Calculated properties

Formula  Space group  Theory  Remark  top zone-centre optical mode [1/cm]
Ti$_6$CoCu$_5$  C2/m  DFT-r2SCAN  doubtful; without LO-TO splitting  273
Zr$_3$Co$_2$PtAl$_3$  P$\bar{6}$2m  MACE-MPA-0 (machine-learned potential)  without LO-TO splitting  320
Ba6Au2Al  Fmmm  DFT-PBEsol  without LO-TO splitting  177
La$_2$TaN$_3$O  Immm  MACE-MPA-0 (machine-learned potential)  without LO-TO splitting  661
In$_3$Ga$_2$As$_4$Sb  Cm  DFT-PBEsol  without LO-TO splitting  248
Nb$_4$InC$_2$Se  P$\bar{6}$m2  PET-OMAD-S (machine-learned potential)  without LO-TO splitting  637
BaAg$_4$Zn$_4$  I4/m  PET-MAD-S 1.6 (machine-learned potential)  without LO-TO splitting  211
Sn$_3$As$_2$S$_6$  P$\bar{3}$  MACE-MPA-0 (machine-learned potential)  without LO-TO splitting  358